Simulation summary

Calculations on cubic rocksalt (B1) GaN with calcium and silicon substituting 8.33% and 8.33% of the cations, respectively (stress-free, Ga₄₀Ca₄Si₄N₄₈ SQS supercell, one configuration) with HSE06 on r2SCAN+rVV10 geometries (remark: this method missed its lab check) yield a theoretical bandgap (counting any defect levels) of 2.6 eV.

With transition-state theory on rev-vdW-DF2//r2SCAN+rVV10, we obtain for the reaction Hf(OtBu)4 → Hf(OtBu)3* + OtBu* (Hf(OtBu)4 = tetrakis(tert-butoxo)hafnium) at a full inhibitor layer of ethanol (bound by EtOH → C2H5O* + ½ H2; 4.7 per nm²), less one molecule per cell, on clean (111) surface of copper (1.48 nm² supercell, gas pressure 10 Pa) (remark: not checked against measurements; includes a rearrangement of the surface; the inhibitors move aside, over an unknown barrier; with estimated vibrations) a log10[k(250 °C)/s⁻¹] for the adsorbed precursor state reacting of -2.1.

Calculations on the gas-phase reaction Al(CH3CH(CH3)O)Cl2 → Al(CH3)Cl2 + CH3CHO with CCSD(T)//PBE0-D3(BJ) (remark: the same calculation in ωB97M-V missed its lab check on main-group barriers; the saddle lies below the separated products) yield a single-step activation enthalpy at 298 K of 150.5 kJ/mol.

With rev-vdW-DF2, we obtain for cyclo[CH₂CH₂CH₂CH₂CH₂]* on Si-terminated Mo₃Si(110) (remark: this method missed its lab check) an E_ads (negative if bound) of -0.48 eV and a formation energy ΔEf with respect to gaseous CH₄ and H₂ of 2.97 eV.

Calculations on Al on Si's site in ZrSiO4 (space group I41/amd) (charge -1, atom: Zr with 8 O at 2.14 to 2.30 Å, 3.0 Å from the defect) with r2SCAN ΔSCF (remark: such values missed their lab check, which had only other elements) yield a Zr 3d core-level binding energy shift from the defect-free crystal of -0.47 eV, an initial-state contribution to the Zr 3d core-level shift relative to the perfect crystal of -0.47 eV and a final-state contribution to the Zr 3d core-level shift relative to the perfect crystal of 0.00 eV.

Calculations on the reaction SnCl₂(AsH₃)(g) + e⁻ → SnCl₂(g) + AsH₃⁺(g) + 2e⁻ with CCSD(T)//ωB97X-D3(BJ) (remark: not checked against measurements) yield a 0 K thermochemical threshold energy of 10.00 eV.

Calculations on the point defect Cᵢ in 4H-silicon carbide (space group P6₃mc, #186) (4H polytype, charge +1, spin 1/2, about C1 symmetry, nucleus: C with 1 C at 1.31 Å and 2 Si at 1.83 to 1.84 Å, part of the defect, 1.31 Å from the atom with the most spin) with DD-PBE0 on HSE06 geometries yield a ¹³C isotropic hyperfine parameter a_iso of 2.46 MHz, a ¹³C anisotropic hyperfine parameter b (A∥ = a + 2b) of 29.6 MHz and a site spin magnetisation (Voronoi-cell integration) of 0.249 electrons.

Calculations on gaseous EtCOMe (name: 2-butanone) with ωB97X-D3(BJ) yield a shortest carbon–hydrogen bond length of 1.098 angstrom, a max. C-H bond distance of 1.105 angstrom, a shortest distance between two bonded carbon atoms of 1.516 angstrom, a length of the longest carbon–carbon bond of 1.523 angstrom and a carbon–oxygen bond length of 1.212 angstrom.

Calculations on gaseous Ru(CO)(N2) (name: carbonyl(dinitrogen)ruthenium) with ωB97M-V//ωB97X-D3(BJ) (remark: not checked against measurements) yield a vertical ionization energy of 7.48 eV and an AIE of 7.26 eV.

Calculations on aniline adsorbed on clean (101̄0) surface of ruthenium (0.92 nm² periodic slab model) with r2SCAN+rVV10 (remark: r2SCAN+rVV10's magnetism here may be an artefact) yield a minimum C(molecule)–Ru(surface) distance of 2.14 angstrom, a minimum N(molecule)–Ru(surface) distance of 2.16 angstrom, a (d_ads − d_gas)/d_gas for the molecule's most stretched C-C bond of 6 % and a net Bader charge of the adsorbed molecule of -0.43 e.

With r²SCAN, we obtain for wurtzite Al₀.₆₇Sc₀.₃₃N alloyed with Gd at 8.33% of the cation sites (cell and ions relaxed to zero stress, one Al₂₈Sc₁₆Gd₄N₄₈ SQS cell, single ferroelectric domain) (remark: not checked against measurements) a stiffness tensor element c11 of 272 GPa, a stiffness tensor element c12 of 142 GPa, a stiffness tensor element c13 of 127 GPa, a stiffness tensor element c33 of 203 GPa and a stiffness tensor element c44 of 92 GPa.

With PBEsol + defect scattering theory, we obtain for substitutional O (O_Rh) in the off-centre configuration in rhodium aluminide (space group Pm3̄m, #221) (remark: not checked against measurements) a residual resistivity increase per at.% of defects, dilute limit of 17.8 μΩ cm per at.%.

With HSE, we obtain for a peroxy linkage formed by self-trapped holes (charge state +2) in an amorphous oxide of In and Zn in the atomic ratio 1:2 (on atoms within a few Å of an O site at the top of the valence band, originally bonded to Zn at 1.91 Å, Zn at 2.00 Å, In at 2.11 Å, Zn at 2.40 Å, Fermi level at the conduction band minimum, against the perfect film) (remark: a learned potential made the glass; not checked against measurements, and a related check on crystals missed; one site in one model) an energy of formation for charge state +2 of 2.47 eV.

With HSE, we obtain for m-phase ZrO₂ (P21/c) containing strontium at 3.12% and tantalum at 6.25% of all cations (stress-free, Zr₂₉Ta₂SrO₆₄ SQS supercell, one configuration) (remark: not checked against measurements) a theoretical bandgap (counting any defect levels) of 5.2 eV.

Calculations on NiSi₂ (fluorite, C1), Σ11 (113)[11̄0] symmetric tilt GB, As on Si site (solute concentration at the boundary of 1 atom/0.72 nm²) with RPBE (remark: not checked against measurements) yield a change in ideal work of separation per segregant atom, Rice-Wang thermodynamic model, segregant at its most favourable site on either fracture surface (negative if embrittling) of -0.86 eV.

Calculations on the reaction SiHI₂* → SiI₂* + H* on Ru/Si-terminated CsCl-type RuSi(110) with harmonic transition-state theory on r2SCAN+rVV10//rev-vdW-DF2 (remark: the same calculation in rev-vdW-DF2 missed its lab check on barriers) yield a decadic logarithm of the forward rate coefficient in s⁻¹ at 200 °C of 5.1, a decadic logarithm of the forward rate coefficient in s⁻¹ at 300 °C of 6.6, a decadic logarithm of the forward rate coefficient in s⁻¹ at 400 °C of 7.7 and a log10 of the reverse rate coefficient in s⁻¹ per surface site at 300 °C, for unit coverages of the reacting species of 10.9.

Calculations on the gas-phase dissociation MoF3Cl3 → MoF3Cl2 + Cl with ωB97M-V//ωB97X-D3(BJ) (remark: not checked against measurements) yield a BDE at 0 K of 1.33 eV.

Calculations on the reaction BuNH2 → C4H10N* + H* (by C-H scission; BuNH2 = butylamine) on clean (110) surface of molybdenum (1.12 nm² periodic slab model) with r2SCAN+rVV10 (remark: not checked against measurements) yield a reaction energy from the separated reactants to the adsorbed products of -2.13 eV.

Calculations on gaseous Hmmp (name: 1-methoxy-2-methyl-2-propanol) with ωB97M-V//ωB97X-D3(BJ) yield a weight of O-centered 2p orbitals in the vertical-ionization hole orbital of 62 %, a weight of C-centered 2p orbitals in the vertical-ionization hole orbital of 28 %, a weight of H-centered 1s orbitals in the vertical-ionization hole orbital of 6 % and a root-mean-square (RMS) radius of the orbital from which the electron is removed in vertical ionization of 1.6 angstrom.

Calculations on an Cu atom dissolved interstitially in amorphous Zn₂SiO₄ (charge state +1, EF at midgap, averaged over the lowest-energy site of each cell) with HSE06 on r2SCAN geometries (remark: not checked against measurements; a learned potential made the glass) yield an E_sol vs. isolated Cu atom of -3.01 eV.

Calculations on an O atom (bonded to 3 Ga at 1.85 to 1.96 Å) in In-Ga-O in the amorphous phase (In:Ga at. ratio 1:5) (defect-free, melt-quenched sample 2) with r2SCAN with semicore states (remark: such values missed their lab check; a learned potential made the glass) yield a nuclear quadrupole coupling constant C_Q of ¹⁷O of 3.97 MHz.

With PBE0-D3(BJ)//ωB97X-D3(BJ), we obtain for the gas-phase dissociative electron attachment e⁻ + ZnH(OMe) → Zn(OMe) + H⁻ (remark: not checked against measurements) a 0 K thermochemical threshold energy of 2.71 eV.

Calculations on an O atom (bonded to 1 In, 1 Ga and 2 Zn; 2.57 Å from the defect) at interstitial H (charge -1; as H on metal; nearest metals Zn at 1.7 Å, In at 1.8 Å, Ga at 3.0 Å, Zn at 3.0 Å and Ga at 3.5 Å) in amorphous InGaZnO₄ quenched at 270 K/ps with r²SCAN (remark: not checked against measurements; a learned potential made the glass; usually not the lowest form at this charge; without the cell's charged background, about 0.2 eV higher per unit of positive charge; with the core hole its sign may differ) yield an initial-state oxygen 1s core-electron binding energy minus its mean value in the film without defects of 0.42 eV and a ΔEB(O 1s, initial state) with respect to the same site in the defect-free cell of -0.43 eV.

Calculations on the reaction TiCpCl* → Ti(Cp)* + Cl* on Si-terminated C54-TiSi2(111) with optB88-vdW//rev-vdW-DF2 (remark: the same calculation in rev-vdW-DF2 missed its lab check) yield an intrinsic activation energy of the surface step, from the adsorbed reactant of 0.25 eV.